{"compound": "orthorhombic Si2CN4", "space_group": "Aea2, orthorhombic", "system": "+3.6% biaxial strain in the (001) plane", "method": "PBE+D3(BJ)", "volume per atom [Å3/atom]": 14}
{"compound": "orthorhombic Na2FBr", "space_group": "Pmmn, orthorhombic", "system": "-1.6% biaxial strain in the (100) plane", "method": "CHGNet 0.3.0 (machine-learned potential)", "volume per atom [Å3/atom]": 20}
{"compound": "cubic Ba2AgSb", "space_group": "Fm-3m, cubic", "method": "MACE-MPA-0 (machine-learned potential)", "volume per atom [Å3/atom]": 37}
{"compound": "orthorhombic SnGeSi2O8", "space_group": "Imm2, orthorhombic", "method": "optB88-vdW", "volume per atom [Å3/atom]": 10}
{"compound": "monoclinic In2ScGa2AlN6", "space_group": "Cm, monoclinic", "system": "-0.5% uniaxial strain along [001]", "method": "PBEsol", "volume per atom [Å3/atom]": 13}
{"compound": "rhombohedral SrAl2HfO6", "space_group": "R32, rhombohedral", "system": "at 4.5 GPa", "method": "r²SCAN", "volume per atom [Å3/atom]": 10}
{"compound": "trigonal Ga3N2P", "space_group": "P3m1, trigonal", "system": "+1.2% biaxial strain in the (0001) plane", "method": "r²SCAN", "volume per atom [Å3/atom]": 14}
{"compound": "rhombohedral Nb4ZrCN4", "space_group": "R3m, rhombohedral", "system": "at 7.5 GPa", "method": "PBE", "volume per atom [Å3/atom]": 11}